According to RPBE on rescaled PBEsol geometries, the step along [1-11] on the (110) surface of MoSi2 (C11b structure, unreconstructed, one layer high) (remark: the same calculation in r2SCAN+rVV10 missed its lab check; not converged with the slab's thickness or the k-mesh) has a ratio of step energies (this one's per length to that of the step along [1-10]) of 2.15.